First-principles data

crystal & case & functional & remark & EB(Co 2p3/2) (EF = 0, calibrated to one experimental line) [eV] \\
\hline
bare Co(0001) & surface Co atom (bonded to 9 Co, and to N of the adsorbate; level with the adsorbate-free surface's top heavy atom) beside intact adsorbed pyrrole, coverage 1.19 per nm² & PBEsol ΔSCF on r²SCAN+rVV10 geometries & its lab check passed, but had no case like this; its calibration, in a metal, may not carry over; about the mean of a spin-split line & 778.23 \\
bare CoSi2(111), ending in a Si-Co-Si trilayer & surface Co atom (bonded to H and 7 Si; 0.6 Å below the adsorbate-free surface's top heavy atom) beside reacted SiH(NMe2)3 (split into C6H18N3Si (on Co and Si) and H (on Co)), coverage 0.91 per nm² & PBEsol ΔSCF on r²SCAN+rVV10 geometries & its lab check passed, but had no case like this; its calibration, in a metal, may not carry over; other products may be lower & 778.59 \\